{"compound": "tungsten mononitride", "space_group": "#221", "system": "Cl interstitial (Cl_i), most stable site, Cl takes a site of N and pushes that atom out, Cl next to 4 W and 8 N, host N displaced off the lattice sites", "method": "DFT-r2SCAN", "smallest ħω of the three localized Cl modes in a rigid host lattice [meV]": 18, "intermediate ħω of the three localized Cl modes in a rigid host lattice [meV]": 56, "highest of the three localised-mode energies of chlorine (frozen host) [meV]": 57}
{"compound": "Ta2C", "space_group": "P-3m1", "system": "Cl trapped at a vacancy of C, Cl next to 6 Ta", "method": "DFT-r2SCAN", "smallest ħω of the three localized Cl modes in a rigid host lattice [meV]": 46, "intermediate ħω of the three localized Cl modes in a rigid host lattice [meV]": 49, "highest of the three localised-mode energies of chlorine (frozen host) [meV]": 49}